Al6 Mo1 Nb1 in #123 by DFT-r2SCAN => elastic tensor component C11 255 GPa, elastic tensor component C12 113 GPa, elastic tensor component C13 62.5 GPa, elastic tensor component C33 292 GPa, elastic tensor component C44 115 GPa, elastic tensor component C66 147 GPa
YMg3Sn6 in P21/m by DFT-r2SCAN => yttrium 4d density of states at the Fermi energy per eV per yttrium atom 0.55, tin 5s density of states at the Fermi energy per eV per tin atom 0.060, tin 5p density of states at the Fermi energy per eV per tin atom 0.36
Ag3 Au1 La4 in #6 by DFT-r2SCAN => real part of the dielectric function at 633 nm -8.4, imaginary part of the dielectric function at 633 nm 13
Sr3InSn3 in C2/m by DFT-r2SCAN => elastic tensor component C46 -8.1 GPa